First-principles data

In_2/hydroxylated α-Al2O3(0001) with 15.3 μ-OH per nm², lowest-energy isomer identified, without surface reaction; HSE06+D3(BJ)//r²SCAN+rVV10 (remark: the same calculation in r2SCAN+rVV10 missed its lab check); binding energy per atom against isolated adatoms (positive if bound) 0.27 eV; energy to detach one atom as an isolated adatom 0.54 eV; binding energy per atom against free atoms (positive if bound) 1.37 eV
Co_ad on free-standing ML 2H-MoTe2; HSE06 (remark: the same atoms are lower as another defect; such sites, shapes and spins missed their lab check); Bader charge of the Co atom (charge 0) 0.38 e; distance from the Co atom to its nearest neighbour, Te (charge -1) 2.52 Å; height of the Co atom above the sheet's outer atomic plane (charge -1) 1.24 Å; Bader charge of the Co atom (charge -1) 0.34 e
Hf3Si2 (space group P4/mbm); RPBE//rev-vdW-DF2; energy of formation -0.77 eV per atom
gaseous Ru(PhEt)(C4H6), name: (butadiene)(ethylbenzene)ruthenium; binary-encounter-Bethe (BEB) theory on Hartree-Fock orbitals with an ωB97M-V threshold (remark: not checked against measurements; Hartree-Fock's electronic state may differ from DFT's); electron-impact ionization rate coefficient (Maxwellian electrons, kT = 2 eV) 1.8e-15 m³/s; electron-impact ionization rate coefficient (Maxwellian electrons, kT = 3 eV) 1e-14 m³/s; electron-impact ionization rate coefficient (Maxwellian electrons, kT = 5 eV) 5.3e-14 m³/s; electron-impact ionization rate coefficient (Maxwellian electrons, kT = 10 eV) 2.4e-13 m³/s
SiHN(C(CH3)(NCH(CH3)2))(CH(CH3)2) on the Co/Si-terminated CoSi2(110) surface; rev-vdW-DF2; shortest bond from adsorbate C to surface Si 2.02 Å; shortest bond from adsorbate N to surface Si 1.76 Å; shortest bond from adsorbate Si to surface Co 2.14 Å; shortest bond from adsorbate Si to surface Si 2.58 Å; C-C bond length within the adsorbate 1.53 Å; longest C-N bond length within the adsorbate 1.50 Å
•Ga≡N3 defect near the Al2SiO5/GaN(0001) interface, interface 1 (Al2SiO5 on Ga-polar GaN(0001)), 0.8 Å into the GaN; HSE06 (remark: one site in one model; one charge is only metastable; this method failed its lab check on Si and SiC); transition level above valence band of GaN (0/-1) 3.53 eV; transition level below conduction band of GaN (0/-1) -0.32 eV; transition level above valence band of amorphous Al2SiO5 (0/-1) 4.31 eV; transition level below conduction band of amorphous Al2SiO5 (0/-1) 1.40 eV
a-In-Zn-O (cation ratio In:Zn = 1:3), mean spectrum of 8 random O atoms, quenched, defect-free, sample ID 2, 1 eV broadening applied, energy calibrant: measured ZnO peak; r²SCAN with half a core hole (remark: such values missed their lab check; a learned potential made the glass); onset of the O K-edge absorption (where the cross-section reaches 0.25 Mb) 531.48 eV; centroid of the O K-edge absorption (over 528 to 548 eV) 538.66 eV; peak energy of the O K-edge absorption (1st of 2 peaks) 534.6 eV; peak energy of the O K-edge absorption (2nd of 2 peaks) 537.6 eV
gas-phase reaction Zr(OMe)3(OEt) → Zr(OMe)3 + OEt; PBE0-D3(BJ); Zr-O distance to the leaving ligand in the reactant 1.925 Å; total Wiberg-Mayer bond order to the leaving ligand 0.95; relaxed force constant of the bond that breaks 373 N/m; Bader charge on the leaving ligand in the reactant -0.66 e; electronic dissociation energy to unrelaxed fragments 496 kJ/mol
gaseous IrMe2⁺, triplet, cation of: dimethyliridium; ωB97X-D3(BJ); Hirshfeld charge on the Ir atom 0.70 e; Hirshfeld charge on each methyl ligand 0.15 e; Hirshfeld spin population on the Ir atom 1.90; Hirshfeld spin population on each methyl ligand 0.05
amorphous In-Zn oxide (In:Zn = 1:1), O atom (bonded to 2 In and 2 Zn; 3.54 Å from the defect) at an O vacancy (charge +2; the missing O was bonded to 3 In and 2 Zn; nearest metals In at 2.0 Å, In at 2.4 Å, Zn at 2.5 Å, Zn at 2.7 Å and In at 2.7 Å); LAK on r²SCAN geometries (remark: such values missed their lab check; a learned potential made the glass); quadrupole coupling C_Q of ¹⁷O -2.03 MHz
diamond cubic Si, substitutional Cr dopant, charge 0, spin 1, about Td symmetry, nucleus: Si with 3 Si at 2.35 Å and 1 Cr at 2.44 Å, 2.44 Å from the atom with the most spin, mean of 4 alike; DD-PBE0 on HSE06 geometries (remark: may be spin-contaminated); net spin on the atom (in its Voronoi cell) -0.141 electrons
wurtzite AlN (space group P63mc), interstitial C, charge 0, Cs symmetry; RPBE at r²SCAN's lattice (remark: the ground state's spin is unsure); bond length C-N (at the defect) 1.316 Å
isolated neutral H–K atom pair, lowest potential curve found, separated-atom asymptote set to zero; scalar-relativistic CCSD(T) (remark: not checked against measurements); interaction energy (0.05 Å apart) 3924.8 eV; interaction energy (0.07 Å apart) 2515.7 eV; interaction energy (0.1 Å apart) 1507.4 eV; interaction energy (0.125 Å apart) 1067.9 eV; interaction energy (0.15 Å apart) 796.2 eV; interaction energy (0.2 Å apart) 493.4 eV
WSi2 (space group I4/mmm), random substitution of silicon by germanium, 9% of Si sites, equivalent to 5.8 per 100 total lattice sites; LDA on PBEsol geometries; density of states at the Fermi level 0.098 states/(eV atom)
(111) slab in vacuum with 5 cation layers cleaved from bulk cubic HfO2 (space group P-43m), 2 O per face in a 44 Å² surface unit cell, each replaced with 2 F; one-shot HSE06 on r²SCAN+rVV10 orbitals and geometries (remark: not checked against measurements; the film left that phase as it relaxed, and what it became depends on the search; the bare film was held to its symmetry); energy change from the bare film (per O replaced by 2 F, taking up HF and giving off H2O, negative if favorable) -2.372 eV
bare C54 TiSi2(001) surface, reaction MoCl5 → MoCl4* + Cl* at a full inhibitor layer of acetylacetone (enol) (bound by Hacac → C5H7O2* + H*; 2.6 per nm²), less one molecule per cell,, lateral cell area 1.57 nm², under 10 Pa of gas; transition-state theory on r²SCAN+rVV10 (remark: not checked against measurements; from a constrained structure, not a true saddle; other bonds change too; the inhibitors move aside, over an unknown barrier; the product can fall back, so it assumes a further step that takes 1 s; the slab has a lower form; with estimated vibrations); log10 of the net rate per site in s⁻¹, ignoring competing reactions (250 °C) 3.9; log10 of the net rate per site in s⁻¹, ignoring competing reactions (400 °C) 3.5; log10 of the net rate per site in s⁻¹, ignoring competing reactions (550 °C) 3.3
isolated neutral S–W atom pair, lowest potential curve found, separated-atom asymptote set to zero; scalar-relativistic Hartree-Fock (remark: not checked against measurements); interaction energy (0.6 Å apart) 897.0 eV; interaction energy (0.7 Å apart) 532.1 eV; interaction energy (0.8 Å apart) 329.5 eV
amorphous In-Ga-Zn-O (In:Ga:Zn = 1:2:1), Ga atom (neighbours O at 1.94, 1.96, 2.00, 2.03, 2.07 and 2.12 Å; nearest metal Zn at 2.99 Å; 3.47 Å from the defect) at interstitial H (charge 0; as H on metal; nearest metals Zn at 1.7 Å, Zn at 2.6 Å, Ga at 2.9 Å, Ga at 3.2 Å and Zn at 3.3 Å); r2SCAN (remark: a learned potential made the glass; the structure isn't a minimum in HSE06; this form is never the stable one in HSE06); net s spin on the atom (in its PAW sphere) -0.001 electrons; net p spin on the atom (in its PAW sphere) -0.001 electrons; net d spin on the atom (in its PAW sphere) 0.001 electrons
intermediate in the gas-phase ligand-exchange reaction Ir(CH2CHCH2)(CO)3 + Si2H6 → IrH(CO)3 + CH2CHCH2SiH2SiH3, on the singlet surface, with no reacting bonds present except the existing Ir–C and the new Ir–H; ωB97X-D3(BJ); entropy at 298 K and 1 bar relative to the separated reactants -152.8 J/(mol K); Ir-Si distance (additional bond between the two reactants) 2.41 Å; Ir-Si Mayer bond order (additional bond between the two reactants) 0.70; total Hirshfeld charge on the first reactant's atoms 0.16 e
FeB-type HfSi (space group Pnma), (100)-oriented single crystal, current in the (100) plane at 90° to [010], completely diffuse boundary scattering at the surfaces; r²SCAN + a Boltzmann size-effect model (remark: not checked against measurements; its bulk resistivity comes from a calculation that missed its lab check); square-wire resistivity at 295 K (5 nm wide) 79.0 μΩ cm; square-wire resistivity at 295 K (10 nm wide) 48.8 μΩ cm; square-wire resistivity at 295 K (20 nm wide) 33.2 μΩ cm
amorphous In-Ga-Zn-O (In:Ga:Zn = 1:3:6), Zn atom (neighbours O at 1.99, 2.04 and 2.06 Å; H at 1.71 Å; nearest metal Ga at 3.13 Å; 1.71 Å from the defect) at an O vacancy holding one H (charge 0; as H on metal; the missing O was bonded to 4 Zn; nearest metals Zn at 2.0 Å, Zn at 2.0 Å, Zn at 2.0 Å, Zn at 2.2 Å and Zn at 3.2 Å); LAK on r²SCAN geometries (remark: not checked against measurements; a learned potential made the glass; it may ionize in a larger cell; the isotropic part lacks core polarization; this form is never the stable one in HSE06); isotropic ⁶⁷Zn hyperfine coupling -19.1 MHz; principal ⁶⁷Zn hyperfine value (smallest in size) -16.6 MHz; principal ⁶⁷Zn hyperfine value (middle in size) -19.3 MHz; principal ⁶⁷Zn hyperfine value (largest in size) -21.5 MHz
silicon dangling bond with three oxygen back bonds near the interface between SiO2 and the polar surfaces of 4H-SiC, 4.6 Å into the amorphous SiO2 from interface 1, the Si face, (0001), of 4H-SiC against SiO2, total charge 0, reaction: Si-H + NH3 → Si-NH2 + H2; r2SCAN (remark: one path at one site in one model; an end point may not be fully relaxed; not checked against measurements); energy of the transition state relative to the neutral passivated site alone and NH3 in the gas 1.87 eV; energy of the final state relative to the neutral passivated site alone and NH3 in the gas -0.49 eV
a (110) superlattice of perovskite SrTiO3 and CaTiO3, 1 and 1 cation planes in turn, stress-free, space group P42mc; HSE06 on r²SCAN+rVV10 geometries (remark: not checked against measurements); calculated band gap 3.77 eV
a free-standing (001) film of 6 cation layers cut from brookite (Pbca) TiO2, indexed on a 9.2 × 5.4 × 5.1 Å cell, with 2 HF taken up on each face per 50 Å² cell; r²SCAN+rVV10 (remark: not checked against measurements; sensitive to the arrangement of H; the k-mesh can miss a band edge); ionisation energy (mean of both faces) 7.97 eV; electron affinity (mean of both faces) 5.25 eV; calculated band gap (counting any surface states) 2.72 eV
cubic Y2O3, Ag interstitial defect, using elemental reference phases for the atomic chemical potentials; HSE06 (remark: a lower state may be missing; the guest may have taken a host atom's site; not checked against measurements); formation energy with Fermi level at valence band top (charge -1) 9.43 eV
the reaction TiHF3* + H* → TiF3* + H2* on Al-terminated Al3Ti(110); harmonic transition-state theory on r²SCAN+rVV10//rev-vdW-DF2 (remark: the same calculation in rev-vdW-DF2 missed its lab check on barriers; the saddle is only one stage's, and another may be higher; DFT didn't follow the whole path); log10 of the forward rate constant in s⁻¹ (200 °C, per site at unit coverages) 4.5; log10 of the forward rate constant in s⁻¹ (300 °C, per site at unit coverages) 6.1; log10 of the forward rate constant in s⁻¹ (400 °C, per site at unit coverages) 7.2
gas-phase reaction GaBr → Ga + Br; a collision-limit estimate on ωB97M(2)//PBE0-D3(BJ) (remark: not checked against measurements); log10 of an upper bound on the high-pressure rate constant in s⁻¹ (200 °C) -29.9; log10 of an upper bound on the high-pressure rate constant in s⁻¹ (300 °C) -22.1; log10 of an upper bound on the high-pressure rate constant in s⁻¹ (400 °C) -16.6
boron-doped wurtzite Ga0.75Sc0.25N (4.17% of cation sites), 0 GPa, Ga34Sc12B2N48 quasirandom supercell, single configuration; LDA (remark: not checked against measurements); lattice constant a 3.215 Å; lattice constant c 5.099 Å
isolated neutral Tc–W atom pair, lowest electronic state found, head-on collision, vs. center-of-mass energy; scalar-relativistic PBE0 (remark: not checked against measurements); distance of closest approach (at 300 eV) 0.937 Å; distance of closest approach (at 1000 eV) 0.713 Å; distance of closest approach (at 3000 eV) 0.525 Å
gadolinium-doped wurtzite AlN (8.33% of cation sites), (0001) layer under equibiaxial strain of -1%, one Al44Gd4N48 special quasi-random cell, domain-wall-free polarity inversion through the h-BN-like layered structure; r2SCAN; spontaneous polarization (half the charge switched along c) 132.0 μC/cm²
the aqueous cleavage of the Ge-S bond of GeH2(OH)-SGeH3 (a cluster model of GeS2) by H3PO4, 3 further explicit waters, etchant at 1 mol/L, direct path with no adduct; LC-ωPBE-D3(BJ)/SMD//B3LYP-D4 (remark: this method missed its lab check); Gibbs energy of the reactant complex relative to the separated reactants (25 °C) 17.5 kJ/mol; Gibbs energy of the transition state relative to the separated reactants (Ge-O forms, Ge-S breaks and 2 H transfers, 25 °C) 85.2 kJ/mol; Gibbs energy of the product complex relative to the separated reactants (25 °C) 32.1 kJ/mol
surface formed by adsorbing H atoms on bare bixbyite In2O3(111) at an areal density of 6.8 nm⁻², reaction 1/2 H2(g) → H(surface), 1.78 nm² supercell; r²SCAN+rVV10 (remark: not checked against measurements; a rebuilt layer, which a real surface needn't reach; electrons probably enter the slab's conduction band, so it's sensitive to the cell and method); mean reaction energy (from zero up to this coverage) -0.28 eV; mean reaction energy (from 4.5 per nm² up to this coverage) -0.08 eV